Simulation summary

rhombohedral KFe(CO)3(CN)3 in R-3
functional: r2SCAN+rVV10
average Bader charge of K: 0.88 e
average Bader charge of Fe: 1.04 e
average Bader charge of C: 0.98 e
average Bader charge of O: -1.18 e
average Bader charge of N: -1.42 e

olivine-type Ca2SiSe4
functional: r2SCAN+rVV10
electron occupation of the 3p subshell per silicon atom: 2.3
electron occupation of the 4p subshell per selenium atom: 5.0
Se 4p-band center vs. VBM (occupied states): -1.59 eV

tetragonal FrBe4As3 in P4/mmm
functional: hybrid DFT (HSE06)
calculated min. direct gap: 1.32 eV
calculated energy gap including spin-orbit interaction: 1.02 eV
calculated minimum direct band gap with spin-orbit coupling: 1.19 eV

monoclinic LaPd2Bi2 in P21/m
functional: r2SCAN+rVV10
average atomic basin volume of lanthanum from Bader analysis: 24.7 Å³
average atomic basin volume of palladium from Bader analysis: 21.9 Å³
average atomic basin volume of bismuth from Bader analysis: 27.0 Å³

rhombohedral SnBiAs2 in R3m
functional: r2SCAN+rVV10
ħω_p (intraband, unscreened): 4.83 eV
minimum Drude plasma frequency over polarization directions: 4.25 eV
ħω of the lowest plasmon: 15.90 eV
solar absorptivity of the opaque material: 42 %
luminous transmittance of a 10 nm thick film: 16 %
hyperbolic bandwidth: 0.00 eV

monoclinic NpHBr6 in C2/m
functional: r2SCAN+rVV10
hole effective mass at 10° from [101]: 1.2 m0
hole effective mass along b: 2.2 m0
hole effective mass at 10° from [10−1]: 12 m0

triclinic (H3O)2MgZr2(SO4)6·2H2O in P1
functional: r2SCAN+rVV10
conduction-band effective mass along a: 21 m0

monoclinic InVF3 in C2/m
functional: r2SCAN+U+rVV10
electron occupation of the 5s subshell per indium atom: 1.6
In 5s-band center vs. VBM (occupied states): -3.55 eV
electron occupation of the 5p subshell per indium atom: 0.7
In 5p-band center vs. VBM (occupied states): -4.61 eV
electron occupation of the 3d subshell per vanadium atom: 3.4
V 3d-band center vs. VBM (occupied states): -1.14 eV